Calculated properties

GGA-PBEsol run on TaRh2Al3 (P4mm) finished: bulk resistivity at room temperature = 56.2 micro-ohm cm
B1WC run on IrRbAgKH6 (F-43m) finished: calculated direct band gap = 4.026 eV
rVV10 run on NS2O (P-1) finished: cell volume per atom = 18.3 Å3/atom
AM05 run on TaTlSr2O6 (Fm-3m) (remark: without LO-TO splitting) finished: top zone-centre optical mode = 842 cm^-1